Calculated properties

[LDA] F8 Sn2 Zr1 (space group C2/m), isolated sheet, 2L: electron affinity = 2.68 eV
[HSEsol] SrTiSb2 (space group R-3m), (11-20) surface, 8.2 Å film (remark: doubtful: this k-mesh is coarse for a metal): electron affinity = 3.44 eV